Simulation summary

TlY₃O₆ (R3̄, no. 148) by HSE06 => calculated band-gap energy 3.77 eV
Y₃C (Immm, no. 71) by r2SCAN => calculated band-gap energy 0.00 eV
Mn2RuSn3 (Cmmm) by r2SCAN => calculated band-gap energy 0.00 eV
BaSiP₂ (C2/c, no. 15) by HSE06 => calculated band-gap energy 1.44 eV